orthorhombic Y2NiPt (Pmn2_1) | r2SCAN meta-GGA | intraband plasma frequency: 3.61 eV | vF,rms: 3.96 ×10⁵ m/s | product of electrical resistivity ρ and carrier mean free path λ: 15.8 ×10⁻¹⁶ Ω m² | smallest intraband plasma frequency: 2.88 eV | max. plasma freq.: 4.07 eV | resistivity–mean free path product along the best axis: 13.1 ×10⁻¹⁶ Ω m²
orthorhombic Mg2Cu4Ga3 (Cmce) | r2SCAN meta-GGA | interband ε2 at 0.5 eV: 101 | interband ε2 at 0.75 eV: 59 | interband ε2 at 1 eV: 46 | interband ε2 at 1.25 eV: 37 | interband ε2 at 1.5 eV: 26 | interband ε2 at 2 eV: 17
tetragonal Sr4LaAg5 (P4/mmm) | r2SCAN meta-GGA | width of the hyperbolic frequency range: 0.00 eV | interband ε2 averaged over 800–2500 nm: 18
rhombohedral Zn2Ga3Al6 (R-3m) | r2SCAN meta-GGA | reflectivity (450 nm): 91 % | reflectivity (550 nm): 90 % | reflectivity (633 nm): 91 % | reflectivity (650 nm): 91 %